[r2SCAN] hexagonal lanthanum oxide, Ti-on-La substitution, charge state -1 (remark: such values missed their lab check, which had only other elements; the ground state's spin is unsure): initial-state La 3d BE shift vs. the perfect crystal (avg. of 4 atoms, 3.3 Å from defect center) = -0.10 eV, initial-state La 3d BE shift vs. the perfect crystal (avg. of 2 atoms, 3.9 Å from defect center) = 0.04 eV, initial-state shift in La 3d core-electron binding energy (ΔCEBE) from its perfect-crystal value, for a single atom 4.6 Å from the defect center = -0.23 eV, initial-state shift in La 3d core-electron binding energy (ΔCEBE) from its perfect-crystal value, for a single atom 4.7 Å from the defect center = -0.24 eV